{"compound": "LiBrO3", "space_group": "Pnma, orthorhombic", "method": "HSE06, on the structure from r2SCAN", "ε_∞ (HSE06)": 3.04}
{"compound": "LiBO2", "space_group": "P2_1/c, monoclinic", "method": "HSE06, on the structure from r2SCAN", "ε_∞ (HSE06)": 2.46}
{"compound": "Rb4Hf4Ge3O16", "space_group": "P1", "method": "HSE06, on the structure from r2SCANh", "ε_∞ (HSE06)": 2.44}
{"compound": "SbBrF2", "space_group": "Pca21", "method": "HSE06, on the structure from r2SCAN+D4", "ε_∞ (HSE06)": 3.23}